First-principles data

| crystal | case | theory | remark | initial-state Al 2p binding-energy shift caused by the defect (one atom 1.3 Å from the defect's centre) [eV] | initial-state Al 2p binding-energy shift caused by the defect (one atom 1.5 Å from the defect's centre) [eV] | initial-state O 1s binding-energy shift caused by the defect (one atom 2.4 Å from the defect's centre) [eV] | initial-state O 1s binding-energy shift caused by the defect (one atom 2.6 Å from the defect's centre, the lower in value of 2 sorts there) [eV] | initial-state O 1s binding-energy shift caused by the defect (one atom 2.6 Å from the defect's centre, the higher in value of 2 sorts there) [eV] | initial-state O 1s binding-energy shift caused by the defect (one atom 2.7 Å from the defect's centre, the lower in value of 2 sorts there) [eV] |
|---|---|---|---|---|---|---|---|---|---|
| Al₂O₃ on (001) silicon | O vacancy (charge 0; 3.8 Å into the amorphous Al2O3 from the interface; nearest its centre are Al at 1.3 Å, Al at 1.5 Å and O at 2.4 Å) in a stack | PBEsol on HSE06 geometries | atoms' shifts narrowly missed their lab check; one small model of the interface; includes a wider rearrangement of the stack | 0.06 | -0.60 | -0.59 | -0.68 | -0.20 | -0.17 |